Simulation summary

Formula, Space group, System, Method, Remark, Result
TiPdCuIn, F-43m, "neutral Ti_Pd, 32-atom cell", r2SCAN, -, mean outward relaxation of the nearest neighbours around the defect 0.040 angstrom; max. displacement of host atoms 0.082 angstrom
Mg₅Zn₃O₈, R-3m, -, HSE06, -, cell parameter a 2.990 angstrom; c-axis lattice parameter 58.64 angstrom
SrBiO₃, R3, -, HSE06, -, calculated largest eigenvalue gap in the neighborhood of the Fermi level 2.861 eV; calculated electronic gap between occupied and empty levels 2.861 eV
Ni₆Zn₂Ge, P-62m, -, r²SCAN+rVV10, -, average DOS within approximately ±0.4 eV of the Fermi level 0.835 states/eV per atom
LuCuAs₂, P4/nmm, "(100) face, 9.5 Å film", rev-vdW-DF2, -, E_vac − EF 4.6 eV
B19 MoRh, Pmma, "(001) surface, 4.8 Å film", r2SCAN, -, E_vac − EF 5.1 eV
Ca2Pd2Bi, P4/mbm, -, optB86b-vdW, doubtful: it includes the strain energy of another functional's geometry, E_form -0.7 eV/atom
CaTi3Bi4, Fmmm, -, r²SCAN+rVV10, -, average DOS within approximately ±0.4 eV of the Fermi level 0.446 states/eV per atom
La₂Cd₂PSbO₂, P4mm, "N_O, 1 in 8", HSE06, -, calculated largest eigenvalue gap in the neighborhood of the Fermi level 1.088 eV; calculated electronic gap between occupied and empty levels 0.000 eV
Ag7Al, Fm-3m, "Ga substituting for Al, 1 in 4", PBEsol, doubtful, average DOS within approximately ±0.4 eV of the Fermi level 0.250 states/eV per atom
ScAl₂N₃, Cm, "neutral V_N (site 1 of 6), 36-atom cell", B3LYP, doubtful, calculated largest eigenvalue gap in the neighborhood of the Fermi level 1.688 eV
NaAlP₂S₆, Fdd2, "neutral Naᵢ, 40-atom cell, from the pure elements", LDA, doubtful: it includes the strain energy of another functional's geometry, formation energy -0.6 eV